Simulation summary

formula  system  functional  remark  initial-state Zn 1s binding-energy shift (relative to its element's mean in the defect-free film) [eV]  initial-state Zn 1s binding-energy shift (relative to the same atom without the defect) [eV]
amorphous InZnO_x (In/Zn = 1/3)  Zn atom (bonded to 4 O; 3.85 Å from the defect) at an O vacancy holding two H (charge 0; as two H on metals; the missing O was bonded to 1 In and 3 Zn; nearest metals Zn at 1.9 Å, Zn at 2.1 Å, Zn at 2.2 Å, In at 2.3 Å and Zn at 3.0 Å)  r²SCAN  not checked against measurements; a learned potential made the glass; with the core hole its sign may differ  0.04  0.05
amorphous Ga-Zn oxide (Ga:Zn = 1:2)  Zn atom (bonded to 4 O; 2.89 Å from the defect) at interstitial H (charge +1; as a hydroxyl; nearest metals Zn at 2.5 Å, Zn at 2.5 Å, Zn at 2.7 Å, Zn at 2.9 Å and Zn at 3.2 Å)  r²SCAN  not checked against measurements; a learned potential made the glass; includes a lasting rearrangement of the glass; without the cell's charged background, about 0.2 eV higher per unit of positive charge; with the core hole its sign may differ  0.12  0.16
amorphous indium gallium zinc oxide with an atomic ratio of In:Ga:Zn = 1:3:2  Zn atom (bonded to 4 O; 3.85 Å from the defect) at an O vacancy (charge +2; the missing O was bonded to 1 In, 1 Ga and 2 Zn; nearest metals In at 2.4 Å, Zn at 2.5 Å, Zn at 2.8 Å, Ga at 3.0 Å and Ga at 3.3 Å)  r²SCAN  not checked against measurements; a learned potential made the glass; without the cell's charged background, about 0.2 eV higher per unit of positive charge; with the core hole its sign may differ  0.22  0.08
amorphous InZnO_x (In/Zn = 1/2)  Zn atom (bonded to 4 O; 2.77 Å from the defect) at interstitial H (charge +1; as a hydroxyl; nearest metals Zn at 2.4 Å, Zn at 2.6 Å, Zn at 2.6 Å, In at 2.7 Å and Zn at 2.8 Å)  r²SCAN  not checked against measurements; a learned potential made the glass; without the cell's charged background, about 0.2 eV higher per unit of positive charge; with the core hole its sign may differ  0.15  0.01
amorphous indium gallium zinc oxide with an atomic ratio of In:Ga:Zn = 1:1:4  Zn atom (bonded to 4 O; 3.88 Å from the defect) at interstitial H (charge -1; as a hydroxyl; nearest metals In at 2.4 Å, Zn at 2.5 Å, In at 2.6 Å, Zn at 2.6 Å and Ga at 3.5 Å)  r²SCAN  not checked against measurements; a learned potential made the glass; it may ionize in a larger cell; metals trap two of the electrons, and in HSE06 such forms are almost never as stable as charge +1; without the cell's charged background, about 0.2 eV higher per unit of positive charge; with the core hole its sign may differ  -0.38  -0.22
amorphous indium gallium zinc oxide with an atomic ratio of In:Ga:Zn = 1:1:2  Zn atom (bonded to 4 O; 2.59 Å from the defect) at interstitial H (charge -1; as H on metal; nearest metals Zn at 1.6 Å, Zn at 1.9 Å, Zn at 2.6 Å, Ga at 2.8 Å and Zn at 3.2 Å)  r²SCAN  not checked against measurements; a learned potential made the glass; usually not the lowest form at this charge; without the cell's charged background, about 0.2 eV higher per unit of positive charge; with the core hole its sign may differ  0.07  -0.02
amorphous GaZnO_x (Ga/Zn = 1/5)  Zn atom (bonded to 4 O; 3.98 Å from the defect) at an O vacancy holding one H (charge +1; as H on metal; the missing O was bonded to 4 Zn; nearest metals Zn at 1.7 Å, Zn at 2.1 Å, Zn at 2.7 Å, Zn at 2.7 Å and Ga at 3.2 Å)  r²SCAN  not checked against measurements; a learned potential made the glass; without the cell's charged background, about 0.2 eV higher per unit of positive charge; with the core hole its sign may differ  0.10  -0.11
amorphous indium gallium zinc oxide with an atomic ratio of In:Ga:Zn = 2:1:2  Zn atom (bonded to 4 O; 3.79 Å from the defect) at an O vacancy (charge +2; the missing O was bonded to 2 In and 2 Zn; nearest metals Zn at 1.8 Å, In at 2.3 Å, Zn at 2.9 Å, In at 2.9 Å and Zn at 3.2 Å)  r²SCAN  not checked against measurements; a learned potential made the glass; without the cell's charged background, about 0.2 eV higher per unit of positive charge; with the core hole its sign may differ  0.04  0.08
amorphous indium gallium zinc oxide with an atomic ratio of In:Ga:Zn = 5:1:6  Zn atom (bonded to 4 O; 2.39 Å from the defect) at interstitial H (charge -1; as a hydroxyl; nearest metals Zn at 2.4 Å, Ga at 2.5 Å, Zn at 2.6 Å, In at 2.8 Å and In at 3.0 Å)  r²SCAN  not checked against measurements; a learned potential made the glass; it may ionize in a larger cell; metals trap two of the electrons, and in HSE06 such forms are almost never as stable as charge +1; without the cell's charged background, about 0.2 eV higher per unit of positive charge; with the core hole its sign may differ  0.10  0.10
amorphous InZnO_x (In/Zn = 1/5)  Zn atom (bonded to 4 O; 2.57 Å from the defect) at interstitial H (charge -1; as a hydroxyl; nearest metals In at 2.3 Å, Zn at 2.4 Å, Zn at 2.5 Å, Zn at 2.5 Å and Zn at 2.6 Å)  r²SCAN  not checked against measurements; a learned potential made the glass; metals trap two of the electrons, and in HSE06 such forms are almost never as stable as charge +1; without the cell's charged background, about 0.2 eV higher per unit of positive charge; with the core hole its sign may differ  0.26  0.10
low-density a-InGaZnO4 (ρ = 5.24 g/cm³)  Zn atom (bonded to 4 O; 3.47 Å from the defect) at an O vacancy holding one H (charge -1; as H on metal; the missing O was bonded to 2 Ga and 2 Zn; nearest metals Ga at 1.8 Å, Zn at 2.5 Å, Ga at 2.9 Å, In at 3.3 Å and Zn at 3.5 Å)  r²SCAN  not checked against measurements; a learned potential made the glass; it may ionize in a larger cell; metals trap two of the electrons, and in HSE06 such forms are almost never as stable as charge +1; includes a lasting rearrangement of the glass; without the cell's charged background, about 0.2 eV higher per unit of positive charge; with the core hole its sign may differ  0.04  0.00
amorphous InZnO_x (In/Zn = 1/1)  Zn atom (bonded to 4 O; 3.63 Å from the defect) at an O vacancy (charge +2; the missing O was bonded to 2 In and 2 Zn; nearest metals Zn at 2.3 Å, In at 2.5 Å, In at 2.7 Å, Zn at 3.1 Å and Zn at 3.2 Å)  r²SCAN  not checked against measurements; a learned potential made the glass; without the cell's charged background, about 0.2 eV higher per unit of positive charge; with the core hole its sign may differ  0.31  0.00
amorphous In-Ga-Zn oxide (In:Ga:Zn = 3:1:2)  Zn atom (neighbours O at 1.91, 1.99, 2.06 and 2.18 Å; nearest metal Zn at 2.67 Å; 2.04 Å from the defect) at an O vacancy (charge +2; the missing O was bonded to 1 In, 2 Ga and 1 Zn; nearest metals Zn at 2.0 Å, In at 2.1 Å, Ga at 2.2 Å, Ga at 2.3 Å and In at 3.7 Å)  r²SCAN  not checked against measurements; a learned potential made the glass; includes a lasting rearrangement of the glass; without the cell's charged background, about 0.2 eV higher per unit of positive charge; with the core hole its sign may differ  0.34  0.43
amorphous indium gallium zinc oxide with an atomic ratio of In:Ga:Zn = 2:2:1  Zn atom (bonded to 4 O; 2.84 Å from the defect) at interstitial H (charge -1; as a hydroxyl; nearest metals Zn at 2.5 Å, Ga at 2.5 Å, In at 2.8 Å, Zn at 2.8 Å and In at 3.0 Å)  r²SCAN  not checked against measurements; a learned potential made the glass; metals trap two of the electrons, and in HSE06 such forms are almost never as stable as charge +1; without the cell's charged background, about 0.2 eV higher per unit of positive charge; with the core hole its sign may differ  0.62  0.21
amorphous Ga-Zn oxide (Ga:Zn = 1:1)  Zn atom (bonded to 4 O; 2.12 Å from the defect) at an O vacancy (charge +2; the missing O was bonded to 1 Ga and 2 Zn; nearest metals Ga at 1.8 Å, Zn at 2.1 Å, Zn at 2.2 Å, Ga at 3.2 Å and Zn at 3.5 Å)  r²SCAN  not checked against measurements; a learned potential made the glass; without the cell's charged background, about 0.2 eV higher per unit of positive charge; with the core hole its sign may differ  0.06  0.38
amorphous indium gallium zinc oxide with an atomic ratio of In:Ga:Zn = 1:3:6  Zn atom (bonded to 4 O; 3.32 Å from the defect) at interstitial H (charge -1; as a hydroxyl; nearest metals Zn at 2.4 Å, Zn at 2.4 Å, In at 2.6 Å, Zn at 2.7 Å and Zn at 2.7 Å)  r²SCAN  not checked against measurements; a learned potential made the glass; metals trap two of the electrons, and in HSE06 such forms are almost never as stable as charge +1; without the cell's charged background, about 0.2 eV higher per unit of positive charge; with the core hole its sign may differ  -0.16  0.04
amorphous indium gallium zinc oxide with an atomic ratio of In:Ga:Zn = 5:1:3  Zn atom (bonded to 4 O; 3.83 Å from the defect) at an O vacancy (charge +2; the missing O was bonded to 3 In and 1 Zn; nearest metals In at 2.3 Å, In at 2.3 Å, Zn at 2.6 Å, In at 2.6 Å and In at 3.7 Å)  r²SCAN  not checked against measurements; a learned potential made the glass; without the cell's charged background, about 0.2 eV higher per unit of positive charge; with the core hole its sign may differ  0.37  0.27
amorphous indium gallium zinc oxide with an atomic ratio of In:Ga:Zn = 2:1:1  Zn atom (bonded to 4 O; 3.14 Å from the defect) at an O vacancy holding two H (charge 0; as two H on metals; the missing O was bonded to 2 In and 2 Zn; nearest metals Zn at 2.0 Å, In at 2.1 Å, In at 2.2 Å, Zn at 2.5 Å and Zn at 3.4 Å)  r²SCAN  not checked against measurements; a learned potential made the glass; with the core hole its sign may differ  -0.11  -0.15
amorphous In-Ga-Zn oxide (In:Ga:Zn = 4:2:3)  Zn atom (bonded to 4 O; 2.30 Å from the defect) at interstitial H (charge -1; as H on metal; nearest metals In at 1.8 Å, Zn at 2.3 Å, In at 2.8 Å, Zn at 3.0 Å and Zn at 3.1 Å)  r²SCAN  not checked against measurements; a learned potential made the glass; usually not the lowest form at this charge; without the cell's charged background, about 0.2 eV higher per unit of positive charge; with the core hole its sign may differ  -0.46  0.06
amorphous indium gallium zinc oxide with an atomic ratio of In:Ga:Zn = 2:3:1  Zn atom (bonded to 3 O and 1 H; to 4 O without the defect; 1.74 Å from the defect) at interstitial H (charge -1; as H on metal; nearest metals Ga at 1.6 Å, Zn at 1.7 Å, Ga at 2.5 Å, Ga at 3.0 Å and In at 3.0 Å)  r²SCAN  not checked against measurements; a learned potential made the glass; usually not the lowest form at this charge; includes a lasting rearrangement of the glass; without the cell's charged background, about 0.2 eV higher per unit of positive charge; with the core hole its sign may differ  -0.40  -0.10
amorphous indium gallium zinc oxide with an atomic ratio of In:Ga:Zn = 10:1:1  Zn atom (bonded to 4 O; 3.79 Å from the defect) at an O vacancy (charge 0; the missing O was bonded to 2 In and 1 Ga; nearest metals In at 1.7 Å, In at 1.8 Å, Ga at 2.2 Å, In at 3.6 Å and Zn at 3.8 Å)  r²SCAN  not checked against measurements; a learned potential made the glass; it may ionize in a larger cell; with the core hole its sign may differ  -0.19  0.04
amorphous In-Ga-Zn oxide (In:Ga:Zn = 2:1:3)  Zn atom (bonded to 4 O; 3.64 Å from the defect) at interstitial H (charge -1; as H on metal; nearest metals Zn at 1.7 Å, In at 2.0 Å, Zn at 3.0 Å, In at 3.0 Å and Zn at 3.5 Å)  r²SCAN  not checked against measurements; a learned potential made the glass; usually not the lowest form at this charge; without the cell's charged background, about 0.2 eV higher per unit of positive charge; with the core hole its sign may differ  0.11  -0.09
amorphous Ga-Zn oxide (Ga:Zn = 2:1)  Zn atom (bonded to 5 O; 3.71 Å from the defect) at an O vacancy holding one H (charge +1; as H on metal; the missing O was bonded to 2 Ga and 1 Zn; nearest metals Ga at 1.8 Å, Zn at 2.2 Å, Ga at 2.8 Å, Ga at 3.1 Å and Ga at 3.3 Å)  r²SCAN  not checked against measurements; a learned potential made the glass; without the cell's charged background, about 0.2 eV higher per unit of positive charge; with the core hole its sign may differ  0.19  -0.09
amorphous indium gallium zinc oxide with an atomic ratio of In:Ga:Zn = 3:1:1  Zn atom (bonded to 4 O; 2.35 Å from the defect) at interstitial H (charge -1; as a hydroxyl; nearest metals Zn at 2.3 Å, Zn at 2.5 Å, In at 2.5 Å, In at 2.8 Å and Ga at 3.0 Å)  r²SCAN  not checked against measurements; a learned potential made the glass; metals trap two of the electrons, and in HSE06 such forms are almost never as stable as charge +1; includes a lasting rearrangement of the glass; without the cell's charged background, about 0.2 eV higher per unit of positive charge; with the core hole its sign may differ  0.30  0.46